Relaxed structures from a DFT study of interstitial H near the interface of Al2SiO5 on GaN(0001)

They can include metastable forms and reference structures, such as a clean host or a free molecule. Learned potentials proposed many of the starting structures, and made any amorphous part.

A periodic cell (Al30Ga75H5N75O76Si15, charge +1), relaxed in r2SCAN:
276
Lattice="11.4785 0 0 -0.4415 11.47 0 0.5053 -0.5656 23.5528" pbc="T T T"
N 3.568 0.922 0.031
N 0.471 1.653 0.039
N 7.198 8.598 0.043
N 2.687 3.97 0.103
N 8.064 5.551 0.085
N 10.254 7.847 0.099
N 0.957 10.119 0.063
N 9.349 10.869 0.077
Ga 8.433 0.731 0.485
Ga 5.364 1.502 0.499
Ga 7.569 3.728 0.548
Ga 10.687 2.998 0.641
Ga 4.503 4.513 0.585
Ga 6.673 6.813 0.632
Ga 3.627 7.525 0.589
Ga 5.808 9.827 0.565
Ga 2.788 10.561 0.62
Ga 2.234 2.199 0.696
Ga 1.421 5.302 0.673
Ga 9.849 6.003 0.654
Ga 0.564 8.317 0.72
Ga 8.89 9.087 0.744
Ga -0.367 11.39 0.733
N 8.453 0.689 2.468
N 5.381 1.448 2.474
N 7.59 3.738 2.513
N 5.822 9.879 2.523
N 2.281 2.192 2.618
N 10.684 2.979 2.585
N 4.504 4.499 2.553
N 1.419 5.294 2.611
N 9.813 6.039 2.593
N 6.708 6.807 2.584
N 3.609 7.562 2.558
N 0.543 8.333 2.63
N 8.924 9.101 2.65
N 2.739 10.616 2.563
N -0.363 11.381 2.641
Ga 6.7 0.188 3.168
Ga 3.633 0.928 3.206
Ga 8.902 2.466 3.174
Ga 5.826 3.228 3.169
Ga 2.746 3.994 3.21
Ga 11.132 4.762 3.233
Ga 8.03 5.522 3.195
Ga 4.938 6.283 3.193
Ga 7.133 8.591 3.216
Ga 4.065 9.343 3.201
Ga 9.33 10.902 3.235
Ga 0.518 1.703 3.262
Ga 1.874 7.061 3.263
Ga 10.25 7.818 3.259
Ga 0.985 10.121 3.26
N 6.713 0.182 5.128
N 8.918 2.463 5.129
N 5.829 3.23 5.124
N 8.039 5.525 5.147
N 4.94 6.29 5.144
N 3.625 0.931 5.159
N 0.531 1.696 5.202
N 2.739 3.988 5.163
N 11.136 4.758 5.172
N 1.863 7.064 5.198
N 10.257 7.831 5.195
N 7.145 8.595 5.163
N 4.063 9.354 5.154
N 0.98 10.125 5.198
N 9.355 10.893 5.175
Ga 11.563 -0.087 5.842
Ga 8.473 0.692 5.8
Ga 5.387 1.455 5.782
Ga 2.305 2.209 5.82
Ga 10.679 2.976 5.798
Ga 7.593 3.736 5.772
Ga 4.507 4.508 5.782
Ga 1.426 5.27 5.807
Ga 9.809 6.036 5.79
Ga 6.702 6.801 5.78
Ga 3.639 7.569 5.811
Ga 0.547 8.344 5.843
Ga 8.913 9.103 5.807
Ga 5.823 9.87 5.8
Ga 2.748 10.622 5.833
N 8.492 0.69 7.748
N 5.381 1.462 7.728
N 10.692 2.977 7.746
N 7.599 3.734 7.724
N 4.502 4.512 7.731
N 9.828 6.04 7.73
N 6.704 6.8 7.727
N 11.562 -0.094 7.804
N 2.302 2.204 7.785
N 1.433 5.277 7.751
N 3.644 7.567 7.752
N 0.564 8.361 7.792
N 8.926 9.097 7.757
N 5.824 9.872 7.751
N 2.745 10.618 7.794
Ga 8.049 5.535 8.317
Ga 6.714 0.198 8.354
Ga 3.64 0.926 8.414
Ga 0.52 1.698 8.402
Ga 8.932 2.475 8.382
Ga 5.822 3.248 8.366
Ga 2.75 4.005 8.394
Ga 11.149 4.761 8.364
Ga 4.944 6.283 8.405
Ga 1.888 7.061 8.397
Ga 10.27 7.827 8.373
Ga 7.153 8.583 8.371
Ga 4.069 9.332 8.436
Ga 9.344 10.87 8.433
Ga 0.987 10.141 8.481
N 8.074 5.549 10.243
N 6.713 0.227 10.279
N 8.947 2.491 10.344
N 5.818 3.265 10.312
N 11.168 4.757 10.315
N 1.9 7.059 10.33
N 10.308 7.816 10.311
N 7.148 8.572 10.31
N 3.643 0.922 10.382
N 0.505 1.694 10.367
N 2.742 4.007 10.362
N 4.943 6.264 10.361
N 4.072 9.306 10.389
N 9.31 10.86 10.411
N 0.982 10.174 10.497
Ga 5.408 1.469 10.943
Ga 2.291 2.208 10.886
Ga 7.598 3.796 10.86
Ga 9.832 6.043 10.858
Ga 6.721 6.783 10.894
Ga 0.584 8.325 10.949
Ga 5.848 9.885 10.906
Ga 8.442 0.714 10.972
Ga 10.699 3.008 10.978
Ga 4.504 4.51 11.03
Ga 1.436 5.303 10.954
Ga 8.912 9.022 11.019
Ga 11.487 -0.063 11.053
Ga 3.646 7.528 11.111
Ga 2.818 10.602 11.114
H 9.044 8.679 12.502
O 6.035 10.326 12.62
O 7.574 3.837 12.711
O 9.799 5.681 12.708
O 6.856 6.429 12.684
O 8.358 1.083 12.845
O 5.469 1.815 12.809
O 2.248 2.086 12.753
O 0.972 8.193 12.765
O 11.094 0.371 12.91
O 11.11 3.162 12.886
O 4.177 4.166 12.898
O 1.196 5.468 12.857
O 3.588 7.097 12.894
O 3.329 10.515 12.882
Al 7.126 2.264 13.419
Al 0.622 1.781 13.506
Al 11.154 4.84 13.477
Al 8.196 5.441 13.506
Al 3.88 2.254 13.594
Al 2.162 6.678 13.773
Al 9.518 0.183 13.894
O 8.158 10.091 14.042
Si 6.471 10.076 14.111
Si 0.572 8.845 14.19
Al 6.37 7.062 14.289
Si 4.304 4.781 14.42
O 1.349 10.239 14.43
Si 2.886 10.836 14.378
O 10.521 8.888 14.525
O 8.143 7.051 14.632
O 3.474 0.935 14.692
O 5.95 8.66 14.665
O 5.581 5.611 14.841
O 8.744 4.498 14.891
Al 8.855 8.642 14.883
O 7.161 2.388 15.096
O 4.124 3.271 15.123
O 2.962 5.512 15.063
O 1.19 7.569 15.09
O 6.502 -0.273 15.169
O 0.783 1.726 15.181
O 11.206 5.253 15.259
O 9.75 0.73 15.486
O 3.566 10.291 15.833
Si 9.773 4.77 16.023
Al 0.122 6.767 16.414
O 8.662 9.23 16.468
Al 5.634 -0.379 16.647
Al 1.052 0.812 16.554
Si 6.692 2.437 16.58
Al 3.656 2.362 16.689
O 5.328 1.509 16.835
O 10.097 3.368 16.844
O 1.75 3.531 16.909
Al 2.797 5.004 16.89
O 0.777 10.562 16.861
Al 9.5 1.411 16.998
O 9.739 6.125 16.96
O 6.597 3.89 17.219
O 2.676 0.988 17.297
O 1.54 6.214 17.36
Al 2.666 10.673 17.369
O 7.791 1.612 17.548
O 11.211 8.126 17.462
O 3.999 6.584 17.561
Al 0.24 3.245 17.664
O 3.988 3.845 17.732
O 6.776 6.815 17.74
O 6.544 10.102 17.795
O 11.312 1.397 17.87
Si 8.168 9.697 17.878
Si 0.421 9.431 17.982
Al 8.488 6.75 18.235
O 2.075 9.082 18.206
O 4.213 10.813 18.201
O 9.358 -0.28 18.298
Al 2.583 7.391 18.25
Si 5.369 6.872 18.482
Al 5.537 4.04 18.585
O 8.492 8.443 18.871
O 11.346 4.166 19.1
Al 10.773 0.169 19.248
O 4.866 8.264 19.222
Al 5.409 10.04 19.207
O 11.309 10.236 19.214
O 8.858 5.315 19.268
Al 7.56 1.705 19.407
O 9.211 2.541 19.46
O 5.388 5.565 19.511
O 6.223 2.807 19.64
Si 9.8 4.099 19.644
H 1.356 6.081 19.561
O 2.053 6.707 19.811
O 6.989 0.074 20.001
O 10.76 0.9 20.905
O 5.211 9.981 21.07
O 1.889 -0.439 21.326
O 7.704 1.985 21.329
O 1.464 2.582 21.315
O 10.192 3.842 21.271
O 9.327 7.213 21.342
O 6.299 7.477 21.325
O 7.928 9.808 21.319
O 4.62 2.759 21.395
O 2.268 4.816 21.384
O 4.021 6.617 21.433
O 2.608 8.496 21.426
Al 9.484 2.15 21.526
Si 6.273 2.959 21.499
O 6.757 4.498 21.488
Al 5.65 5.831 21.489
O 0.373 6.176 21.476
Al 4.591 8.35 21.549
O 11.491 8.761 21.487
Si 6.654 10.764 21.486
Al 0.487 4.27 21.647
Si 2.367 6.504 21.578
Al 0.928 0.967 21.732
Al 7.88 8.102 21.699
Al 3.054 3.292 21.806
Si 10.797 7.352 21.914
Si 1.404 9.518 21.87
H 4.011 0.355 22.564
H 8.533 5.009 22.617
H 9.88 10.221 22.613
N 7.128 -0.354 23.244
N 9.47 1.935 23.419
N 6.314 2.691 23.401
N 2.314 6.529 23.447
N 11.686 4.194 23.54
N 5.451 5.715 23.512
N 4.575 8.73 23.471

A periodic cell (Al30Ga75H5N75O76Si15, charge +1), relaxed in r2SCAN:
276
Lattice="11.4785 0 0 -0.4415 11.47 0 0.5053 -0.5656 23.5528" pbc="T T T"
N 3.586 0.932 0.028
N 7.236 8.599 0.023
N 1.013 10.145 0.038
N 0.462 1.675 0.058
N 2.679 3.979 0.056
N 8.063 5.556 0.074
N 10.293 7.849 0.053
N 9.385 10.872 0.07
Ga 8.458 0.728 0.502
Ga 5.386 1.499 0.502
Ga 10.674 3.019 0.64
Ga 7.559 3.736 0.552
Ga 4.494 4.52 0.58
Ga 1.396 5.281 0.644
Ga 9.865 6.002 0.61
Ga 6.685 6.824 0.621
Ga 3.638 7.536 0.55
Ga 5.847 9.831 0.553
Ga 2.833 10.573 0.619
Ga 2.242 2.205 0.684
Ga 0.588 8.333 0.672
Ga 8.929 9.082 0.718
Ga -0.337 11.395 0.727
N 8.471 0.687 2.476
N 5.396 1.445 2.476
N 7.593 3.741 2.512
N 4.503 4.5 2.545
N 3.614 7.564 2.53
N 5.843 9.877 2.514
N 2.291 2.197 2.605
N 10.686 2.985 2.582
N 1.421 5.294 2.581
N 9.824 6.04 2.56
N 6.717 6.81 2.573
N 0.563 8.336 2.589
N 8.946 9.098 2.629
N 2.76 10.619 2.559
N -0.344 11.379 2.633
Ga 6.714 0.184 3.168
Ga 3.644 0.931 3.201
Ga 0.527 1.707 3.249
Ga 8.907 2.469 3.174
Ga 5.829 3.23 3.164
Ga 2.748 3.998 3.202
Ga 11.136 4.768 3.222
Ga 8.041 5.526 3.181
Ga 4.944 6.287 3.177
Ga 1.884 7.061 3.239
Ga 10.271 7.816 3.234
Ga 7.154 8.591 3.204
Ga 4.082 9.339 3.187
Ga 1.004 10.118 3.246
Ga 9.349 10.896 3.227
N 6.721 0.178 5.126
N 8.924 2.462 5.127
N 5.833 3.23 5.119
N 8.049 5.524 5.135
N 4.946 6.289 5.13
N 4.073 9.349 5.143
N 3.631 0.93 5.154
N 0.538 1.694 5.191
N 2.742 3.988 5.154
N 11.143 4.758 5.161
N 1.87 7.061 5.178
N 10.27 7.827 5.175
N 7.158 8.592 5.153
N 0.99 10.119 5.186
N 9.366 10.887 5.168
Ga 11.574 -0.091 5.833
Ga 8.483 0.687 5.793
Ga 5.394 1.453 5.778
Ga 2.311 2.207 5.814
Ga 10.686 2.975 5.79
Ga 7.598 3.735 5.765
Ga 4.511 4.508 5.775
Ga 1.432 5.27 5.801
Ga 9.817 6.035 5.781
Ga 6.709 6.798 5.769
Ga 3.644 7.565 5.802
Ga 0.557 8.339 5.833
Ga 8.926 9.096 5.797
Ga 5.832 9.864 5.793
Ga 2.758 10.617 5.824
N 8.499 0.682 7.741
N 5.385 1.458 7.723
N 10.698 2.972 7.738
N 7.602 3.729 7.718
N 4.504 4.507 7.725
N 1.437 5.271 7.745
N 9.832 6.035 7.721
N 6.706 6.793 7.718
N 3.646 7.56 7.745
N 8.933 9.088 7.749
N 5.827 9.863 7.744
N 11.569 -0.101 7.796
N 2.306 2.199 7.78
N 0.57 8.353 7.784
N 2.75 10.61 7.786
Ga 6.718 0.192 8.345
Ga 8.052 5.529 8.311
Ga 3.644 0.919 8.409
Ga 0.524 1.692 8.396
Ga 8.936 2.469 8.374
Ga 5.824 3.244 8.362
Ga 2.754 4 8.393
Ga 11.152 4.755 8.36
Ga 4.946 6.277 8.402
Ga 1.892 7.054 8.396
Ga 10.276 7.819 8.37
Ga 7.157 8.574 8.363
Ga 4.071 9.323 8.432
Ga 9.35 10.862 8.426
Ga 0.993 10.133 8.476
N 8.076 5.541 10.237
N 6.714 0.219 10.268
N 8.949 2.483 10.335
N 5.817 3.259 10.31
N 11.168 4.747 10.312
N 1.901 7.047 10.331
N 10.312 7.805 10.309
N 7.149 8.56 10.303
N 3.643 0.91 10.378
N 0.506 1.685 10.361
N 2.743 3.997 10.363
N 4.941 6.254 10.36
N 4.071 9.293 10.389
N 9.312 10.848 10.405
N 0.984 10.162 10.495
Ga 5.408 1.459 10.935
Ga 2.291 2.196 10.885
Ga 7.6 3.787 10.854
Ga 9.832 6.032 10.858
Ga 6.72 6.771 10.891
Ga 5.849 9.875 10.895
Ga 11.489 -0.073 11.048
Ga 8.443 0.705 10.96
Ga 10.7 2.997 10.977
Ga 4.503 4.501 11.04
Ga 1.434 5.292 10.959
Ga 0.587 8.314 10.954
Ga 8.913 9.01 11.01
Ga 3.645 7.515 11.119
Ga 2.82 10.592 11.117
H 9.03 8.649 12.492
O 6.023 10.325 12.607
O 7.576 3.822 12.706
O 9.791 5.663 12.706
O 6.838 6.398 12.679
O 8.354 1.072 12.831
O 5.464 1.805 12.801
O 2.247 2.064 12.751
O 0.979 8.178 12.771
O 11.096 0.357 12.905
O 11.107 3.146 12.887
O 4.162 4.156 12.912
O 1.184 5.449 12.863
O 3.579 7.067 12.903
O 3.311 10.498 12.892
Al 7.122 2.249 13.41
Al 0.621 1.765 13.511
Al 11.141 4.822 13.487
Al 8.19 5.42 13.507
Al 3.876 2.235 13.592
Al 2.15 6.654 13.783
Al 9.515 0.175 13.88
O 8.155 10.083 14.022
Si 6.467 10.069 14.095
Si 0.571 8.821 14.199
Al 6.353 7.043 14.279
Si 4.282 4.766 14.44
Si 2.882 10.817 14.394
O 10.513 8.863 14.506
O 1.352 10.205 14.465
O 8.13 7.027 14.618
O 5.95 8.649 14.643
O 3.483 0.918 14.7
Al 8.845 8.62 14.848
O 8.742 4.478 14.896
O 5.552 5.609 14.855
O 7.151 2.389 15.084
O 4.121 3.247 15.126
O 2.931 5.479 15.097
O 1.178 7.538 15.1
O 6.496 -0.283 15.154
O 0.797 1.712 15.182
O 11.183 5.251 15.266
O 9.734 0.748 15.462
O 3.57 10.281 15.85
Si 9.757 4.763 16.04
Al 0.079 6.76 16.418
O 8.637 9.192 16.436
Al 1.093 0.896 16.608
Si 6.716 2.437 16.576
Al 5.202 11.062 16.643
Al 3.737 2.325 16.686
O 5.367 1.489 16.84
O 10.076 3.398 16.913
Al 2.717 4.96 16.922
O 0.776 10.63 16.903
Al 9.503 1.34 17.009
O 1.658 3.516 16.994
O 9.702 6.13 16.964
O 6.595 3.886 17.221
O 2.726 1.004 17.323
O 1.445 6.156 17.424
O 11.188 8.161 17.408
Al 2.673 10.664 17.39
O 7.807 1.616 17.546
O 3.976 3.842 17.705
O 3.9 6.617 17.669
O 6.703 6.797 17.741
Al 11.653 3.264 17.786
Si 8.154 9.689 17.836
O 6.54 10.115 17.755
O 11.293 1.406 17.916
Si 0.398 9.452 17.966
O 9.379 -0.295 18.23
Al 8.424 6.752 18.215
O 2.04 9.065 18.183
O 4.225 10.803 18.217
Al 2.417 7.328 18.32
Si 5.312 6.899 18.523
Al 5.522 4.063 18.578
O 8.443 8.446 18.85
Al 5.455 10.067 19.218
O 11.261 10.198 19.227
Al 10.747 0.143 19.264
O 11.296 4.128 19.267
O 8.793 5.335 19.276
O 4.952 8.302 19.299
Al 7.521 1.724 19.392
O 9.138 2.565 19.5
O 5.341 5.573 19.54
O 6.173 2.804 19.629
Si 9.704 4.117 19.703
O 7.1 0.059 19.955
O 2.129 7.153 20.054
H 2.456 8.131 20.426
O 10.667 0.908 20.909
O 5.339 10.028 21.087
O 2.343 4.725 21.184
O 1.759 -0.33 21.307
O 7.631 1.95 21.348
O 1.392 2.581 21.291
O 10.063 3.862 21.333
O 9.422 7.279 21.289
O 6.348 7.474 21.339
O 2.878 9.043 21.253
O 8.033 9.835 21.338
O 4.588 2.584 21.409
O 0.247 8.672 21.446
Al 9.404 2.154 21.539
Si 6.216 2.919 21.515
Al 0.431 4.223 21.504
O 6.673 4.464 21.486
Al 5.64 5.856 21.5
O 0.407 6.084 21.451
O 4.006 6.693 21.49
Al 4.653 8.425 21.528
Si 6.758 10.798 21.481
Si 2.37 6.307 21.55
Al 7.941 8.113 21.675
Al 0.806 1.013 21.765
Al 3.035 3.203 21.765
Si 1.493 9.649 21.847
Si 10.897 7.334 21.866
H 4.051 0.375 22.56
H 8.535 4.997 22.607
H 9.885 10.237 22.603
N 7.178 -0.345 23.251
N 9.455 1.937 23.427
N 6.299 2.695 23.415
N 2.311 6.511 23.377
N 11.685 4.183 23.472
N 5.459 5.72 23.512
N 4.611 8.741 23.469

A periodic cell (Al30Ga75H5N75O76Si15, charge -1), relaxed in r2SCAN:
276
Lattice="11.4785 0 0 -0.4415 11.47 0 0.5053 -0.5656 23.5528" pbc="T T T"
N 3.605 0.916 0.037
N 5.008 6.268 0.005
N 0.481 1.656 0.053
N 2.718 3.946 0.107
N 8.1 5.55 0.082
N 10.3 7.836 0.065
N 7.259 8.611 0.056
N 1.018 10.131 0.051
N 9.401 10.868 0.077
Ga 8.475 0.722 0.492
Ga 5.401 1.49 0.502
Ga 7.591 3.728 0.542
Ga 3.678 7.535 0.538
Ga 10.698 2.992 0.642
Ga 4.53 4.507 0.594
Ga 1.436 5.277 0.642
Ga 9.9 6 0.61
Ga 6.727 6.827 0.633
Ga 5.867 9.839 0.563
Ga 2.842 10.544 0.588
Ga 2.255 2.176 0.694
Ga 0.599 8.329 0.655
Ga 8.962 9.076 0.722
Ga -0.31 11.374 0.714
N 8.487 0.686 2.481
N 5.411 1.444 2.486
N 7.615 3.739 2.517
N 3.636 7.56 2.541
N 5.865 9.881 2.535
N 2.305 2.185 2.621
N 10.704 2.975 2.594
N 4.526 4.495 2.566
N 1.444 5.289 2.593
N 9.844 6.036 2.574
N 6.745 6.81 2.592
N 0.579 8.329 2.593
N 8.967 9.099 2.642
N 2.775 10.615 2.558
N -0.33 11.376 2.636
Ga 6.732 0.187 3.171
Ga 3.66 0.92 3.199
Ga 8.925 2.465 3.174
Ga 5.851 3.226 3.165
Ga 2.766 3.991 3.199
Ga 11.157 4.763 3.216
Ga 8.065 5.523 3.183
Ga 4.965 6.287 3.172
Ga 1.903 7.06 3.232
Ga 10.291 7.813 3.233
Ga 7.175 8.595 3.206
Ga 4.097 9.339 3.178
Ga 1.021 10.113 3.235
Ga 9.366 10.897 3.224
Ga 0.541 1.697 3.252
N 6.733 0.187 5.135
N 8.936 2.465 5.133
N 5.847 3.232 5.126
N 8.062 5.526 5.143
N 4.96 6.292 5.133
N 4.084 9.354 5.143
N 3.643 0.933 5.159
N 0.55 1.696 5.199
N 2.755 3.988 5.158
N 11.156 4.76 5.163
N 1.882 7.064 5.181
N 10.281 7.831 5.181
N 7.17 8.598 5.16
N 1.001 10.124 5.186
N 9.377 10.893 5.172
Ga 11.584 -0.088 5.833
Ga 8.496 0.692 5.796
Ga 5.403 1.458 5.781
Ga 2.323 2.209 5.817
Ga 10.699 2.979 5.79
Ga 7.61 3.739 5.768
Ga 4.523 4.512 5.771
Ga 1.444 5.272 5.796
Ga 9.831 6.039 5.779
Ga 6.722 6.803 5.765
Ga 3.657 7.571 5.795
Ga 0.569 8.344 5.827
Ga 8.937 9.102 5.798
Ga 5.84 9.871 5.787
Ga 2.768 10.621 5.822
N 8.506 0.693 7.746
N 5.386 1.469 7.728
N 10.704 2.983 7.738
N 7.609 3.739 7.721
N 4.509 4.516 7.722
N 1.443 5.279 7.743
N 9.841 6.045 7.722
N 6.712 6.804 7.714
N 3.654 7.571 7.74
N 5.829 9.879 7.738
N 11.57 -0.09 7.798
N 2.312 2.208 7.786
N 0.576 8.365 7.779
N 8.936 9.099 7.752
N 2.755 10.623 7.786
Ga 6.722 0.204 8.344
Ga 8.059 5.542 8.308
Ga 3.646 0.927 8.422
Ga 0.528 1.703 8.4
Ga 8.945 2.481 8.378
Ga 5.827 3.256 8.366
Ga 2.761 4.01 8.398
Ga 11.159 4.765 8.363
Ga 4.952 6.286 8.397
Ga 1.897 7.064 8.388
Ga 10.283 7.832 8.368
Ga 7.153 8.589 8.358
Ga 4.076 9.336 8.431
Ga 9.354 10.87 8.435
Ga 0.997 10.147 8.475
N 8.077 5.562 10.231
N 6.713 0.24 10.261
N 8.954 2.502 10.334
N 5.816 3.277 10.309
N 11.169 4.763 10.312
N 4.942 6.266 10.349
N 1.901 7.062 10.315
N 10.314 7.826 10.304
N 7.127 8.583 10.292
N 3.638 0.922 10.393
N 0.503 1.704 10.361
N 2.747 4.014 10.364
N 4.069 9.312 10.381
N 9.308 10.858 10.419
N 0.98 10.187 10.479
Ga 5.406 1.476 10.944
Ga 2.286 2.216 10.9
Ga 7.601 3.807 10.85
Ga 9.833 6.053 10.856
Ga 6.717 6.791 10.887
Ga 0.591 8.338 10.947
Ga 5.841 9.902 10.91
Ga 8.437 0.726 10.963
Ga 10.703 3.015 10.995
Ga 1.436 5.311 10.96
Ga 8.897 9.015 11.01
Ga 11.489 -0.053 11.059
Ga 4.505 4.522 11.059
Ga 3.645 7.532 11.105
Ga 2.811 10.595 11.135
H 8.899 8.544 12.456
O 5.956 10.431 12.607
O 7.573 3.847 12.693
O 9.784 5.685 12.696
O 6.823 6.408 12.668
O 1.044 8.249 12.73
O 8.345 1.115 12.821
O 5.452 1.845 12.794
O 2.22 2.129 12.758
O 11.088 0.401 12.898
O 11.1 3.175 12.901
O 4.161 4.184 12.923
O 1.179 5.477 12.852
O 3.597 7.056 12.871
O 3.259 10.403 12.901
Al 7.108 2.284 13.411
Al 11.135 4.857 13.492
Al 8.181 5.451 13.505
Al 0.613 1.793 13.551
Al 3.863 2.267 13.61
Al 2.168 6.679 13.768
Al 9.497 0.191 13.865
O 8.117 10.113 13.936
Si 6.432 10.114 14.084
Si 0.547 8.848 14.165
O 10.46 8.945 14.241
Al 6.346 7.069 14.271
Si 2.855 10.805 14.399
Si 4.275 4.791 14.463
O 1.31 10.23 14.504
O 3.458 0.906 14.611
O 8.125 7.071 14.593
O 5.905 8.674 14.56
O 5.567 5.62 14.85
Al 8.853 8.671 14.801
O 8.711 4.503 14.885
O 1.139 7.527 15.001
O 7.085 2.434 15.077
O 4.077 3.276 15.138
O 2.955 5.555 15.107
O 6.483 -0.265 15.177
O 0.777 1.709 15.225
O 11.141 5.285 15.253
O 9.695 0.779 15.436
O 3.556 10.318 15.851
Si 9.722 4.778 16.04
O 8.515 9.311 16.329
Al 11.539 6.81 16.363
Al 5.571 -0.34 16.65
Al 1.06 0.778 16.607
Si 6.663 2.464 16.578
O 5.293 1.563 16.84
Al 3.594 2.463 16.768
O 10.094 3.387 16.838
O 11.08 8.382 16.899
Al 9.487 1.346 17.002
O 1.781 3.565 16.973
Al 2.762 5.126 17.009
O 9.624 6.121 16.974
O 0.782 10.592 17.044
O 6.622 3.914 17.238
O 2.693 1.031 17.29
O 1.358 6.193 17.401
Al 2.612 10.646 17.419
O 7.77 1.624 17.516
Al 11.707 3.255 17.672
O 4.015 3.938 17.754
O 3.766 6.627 17.795
O 6.609 6.78 17.782
Si 8.117 9.713 17.784
O 6.499 10.13 17.766
O 11.278 1.407 17.874
O 2.129 9.057 18.124
Si 0.372 9.209 18.069
O 9.346 -0.271 18.196
Al 8.358 6.718 18.226
O 4.196 10.858 18.23
Al 2.163 7.349 18.534
Al 5.564 4.108 18.605
Si 5.214 6.907 18.581
O 8.442 8.441 18.746
H 0.39 7.93 18.971
O 11.3 4.097 19.147
Al 10.755 0.114 19.216
Al 5.414 10.088 19.219
O 11.186 10.146 19.226
O 8.793 5.308 19.295
Al 7.532 1.728 19.366
O 4.952 8.318 19.374
O 9.142 2.549 19.467
O 6.203 2.83 19.648
O 5.342 5.582 19.606
Si 9.752 4.095 19.666
O 7.095 0.084 19.95
O 2.155 6.893 20.15
O 10.685 0.888 20.885
O 5.355 10.056 21.101
O 1.764 -0.382 21.311
O 1.426 2.555 21.308
O 10.125 3.795 21.294
O 9.395 7.335 21.299
O 8.049 9.875 21.343
O 7.659 1.94 21.358
O 4.623 2.587 21.434
O 2.347 4.706 21.382
O 6.396 7.49 21.353
O 2.955 9.04 21.381
Al 9.439 2.124 21.509
Si 6.253 2.918 21.515
O 6.73 4.457 21.518
Al 5.723 5.865 21.518
O 0.213 5.977 21.455
Al 4.642 8.438 21.483
O 0.262 8.628 21.49
Si 6.765 10.826 21.471
Al 0.462 4.222 21.577
Si 2.516 6.321 21.571
O 4.121 6.672 21.591
Al 0.829 0.974 21.738
Al 7.95 8.162 21.707
Al 3.061 3.172 21.812
Si 10.884 7.299 21.846
Si 1.541 9.58 21.819
H 4.061 0.351 22.569
H 8.568 4.998 22.614
H 9.914 10.224 22.61
N 7.196 -0.341 23.262
N 9.482 1.926 23.422
N 6.331 2.685 23.432
N 2.338 6.508 23.404
N 11.711 4.157 23.526
N 4.658 8.736 23.495
